Σ43 (556)[1-10] symmetric tilt grain boundary in bcc W | PBEsol + Landauer transport (remark: the same calculation in r2SCAN missed its lab check) | RA: 1.11 fΩ m² | average probability of electron reflection: 50.9 % | Landauer conductance per unit area: 0.4564 ×10¹⁵ S/m²
Σ21 (4-21)[11-2] symmetric tilt grain boundary in fcc Ag | r2SCAN + Landauer transport (remark: this method missed its lab check) | RA: 0.105 fΩ m² | average probability of electron reflection: 8.51 % | Landauer conductance per unit area: 0.8071 ×10¹⁵ S/m²
fcc Ir(111)/TiN(001)/fcc Ir(111) junction with 6 atomic layers of rock-salt TiN, films in order from the bottom, supercell of 16/11/16 surface cells, strained ≤ 2.4% to match, close-packed rows of each film at 4° then 4° to those of the film below, lower and upper leads as twin variants | PBEsol + Landauer transport (remark: the same calculation in r2SCAN missed its lab check on sharp joins of pure metals; an idealized interface) | RA: 6.19 fΩ m² | average probability of electron reflection: 92.3 % | Landauer conductance per unit area: 0.1491 ×10¹⁵ S/m²
asymmetric 96° grain boundary (1 -13 4)/(-1 5 5) in C49 ZrSi2 | LAK + Landauer transport (remark: the same calculation in r2SCAN missed its lab check on pure metals' clean boundaries) | RA: 3.32 fΩ m² | mean electron reflection probability for incidence from the (1 1̄3 4) grain: 50.5 % | mean electron reflection probability for incidence from the (1̄ 5 5) grain: 55.8 % | Landauer conductance per unit area: 0.1599 ×10¹⁵ S/m²
the (30-32)[1-210] symmetric tilt grain boundary in hcp Zr | r2SCAN + Landauer transport (remark: this method missed its lab check; a lower structure may exist; may depend on the cell's size) | RA: 2.21 fΩ m² | average probability of electron reflection: 52.3 % | Landauer conductance per unit area: 0.2369 ×10¹⁵ S/m²
twin boundary on (211) in C11b MoSi₂ | r2SCAN + Landauer transport (remark: this method missed its lab check on pure metals' clean boundaries; sensitive to the cell, as the crystal has few channels) | RA: 8.96 fΩ m² | average probability of electron reflection: 51.3 % | Landauer conductance per unit area: 0.05728 ×10¹⁵ S/m²
fcc Cu(111) / Al4-terminated Pnma Al3Ni(011) junction, from bottom to top, interface supercell of 20:2 surface cells, strain no more than 2.1%, close-packed rows 7° off those of the crystal before | r2SCAN + Landauer transport (remark: this method missed its lab check on sharp joins of pure metals; an idealized interface) | RA: 1.26 fΩ m² | electron reflection coefficient R (mean), bottom Cu side incidence: 67.2 % | average reflection probability of electrons arriving from the overlying Al₃Ni: 24.9 % | Landauer conductance per unit area: 0.3653 ×10¹⁵ S/m²
fcc Cu(111) / L10 TiAl(101) junction, from bottom to top, interface supercell of 18:7 surface cells, strain no more than 1%, close-packed rows 19° off those of the crystal before | r2SCAN + Landauer transport (remark: this method missed its lab check on sharp joins of pure metals; an idealized interface; may not be converged; its magnetic state is unsure) | RA: 1.56 fΩ m² | electron reflection coefficient R (mean), bottom Cu side incidence: 67.4 % | average reflection probability of electrons arriving from the overlying TiAl: 46.4 % | Landauer conductance per unit area: 0.3637 ×10¹⁵ S/m²
the asymmetric 56° grain boundary (-1 1 -10)/(1 0 1) in C11b WSi2 | PBEsol + Landauer transport (remark: the same calculation in r2SCAN missed its lab check on pure metals' clean boundaries; a lower structure may exist; sensitive to the cell, as the crystal has few channels) | RA: 12.7 fΩ m² | mean electron reflection probability for incidence from the (1̄ 1 1̄0) grain: 67.8 % | mean electron reflection probability for incidence from the (1 0 1) grain: 66.2 % | Landauer conductance per unit area: 0.05270 ×10¹⁵ S/m²
the hcp Ru(0001) / Al-terminated θ-CuAl2(110) junction, listed from the bottom up, matched at 3:1 surface cells, strained by up to 2.3%, close-packed rows parallel | PBEsol + Landauer transport (remark: the same calculation in r2SCAN missed its lab check on sharp joins of pure metals; an idealized interface) | RA: 1.76 fΩ m² | electron reflection coefficient R (mean), bottom Ru side incidence: 76.7 % | average reflection probability of electrons arriving from the overlying CuAl₂: 58.2 % | Landauer conductance per unit area: 0.3840 ×10¹⁵ S/m²
antiphase boundary on (0 1 1) with displacement vector 1/2[1 0 0] in fluorite NiSi2 | LAK + Landauer transport (remark: the same calculation in r2SCAN missed its lab check on pure metals' clean boundaries) | RA: 0.898 fΩ m² | average probability of electron reflection: 31.8 % | Landauer conductance per unit area: 0.3545 ×10¹⁵ S/m²
L12 Al3Sc(111) / about 5 Å of melt-quenched TiN / L12 Al3Sc(111) junction, mean of 3 small samples, listed from the bottom up, close-packed rows parallel, the two leads aligned | r2SCAN + Landauer transport (remark: this method missed its lab check on sharp joins of pure metals; a learned potential made the glass; the film has reacted with the leads) | RA: 4.20 fΩ m²
Si-terminated fluorite CoSi2(111) / Si-terminated fluorite NiSi2(111) junction, stack given from the bottom up, maximum strain 0.7%, parallel close-packed rows | PBEsol + Landauer transport (remark: the same calculation in r2SCAN missed its lab check on sharp joins of pure metals; an idealized interface) | RA: 2.01 fΩ m² | average reflected fraction of electrons incident from the lower CoSi₂ crystal: 64.8 % | average reflection probability of electrons arriving from the overlying NiSi₂: 53.1 % | Landauer conductance per unit area: 0.2940 ×10¹⁵ S/m²
CsCl-type NiAl (6̄ 6 5)/(7̄ 7 1) asymmetric tilt GB (θ = 24.7° about [110]) | PBEsol + Landauer transport (remark: the same calculation in r2SCAN missed its lab check on pure metals' clean boundaries; a lower structure may exist; a form of nearly equal energy has another resistance) | RA: 0.744 fΩ m² | mean electron reflection probability for incidence from the (6̄ 6 5) grain: 45.0 % | mean electron reflection probability for incidence from the (7̄ 7 1) grain: 43.0 % | Landauer conductance per unit area: 0.5915 ×10¹⁵ S/m²
intrinsic stacking fault on (1 1 1) with displacement vector 1/6[1 1 -2] in fcc Rh | LAK + Landauer transport (remark: the same calculation in r2SCAN missed its lab check) | RA: 0.0967 fΩ m² | average probability of electron reflection: 17.8 % | Landauer conductance per unit area: 1.839 ×10¹⁵ S/m²
Σ21 (111) twist grain boundary in fcc Cu | PBEsol + Landauer transport (remark: the same calculation in r2SCAN missed its lab check) | RA: 0.103 fΩ m² | average probability of electron reflection: 10.3 % | Landauer conductance per unit area: 0.9989 ×10¹⁵ S/m²